DFT results

OsRu₃GeSn₃ (P1) was studied in DFT (PBE), where its formation energy referenced to the R3 phases of Ru₄GeSn₃ and Os₄GeSn₃ equals -4.605 meV atom⁻¹.